DFT results

When monoclinic Ga2ZnLi3Na3 (Cm) is calculated with r2SCAN+D3(BJ) (remark: doubtful: it includes the strain energy of another functional's geometry), the ΔE_mix vs. C2/m Na6ZnGa2 and C2/m Li6ZnGa2 is 43.53 meV atom⁻¹.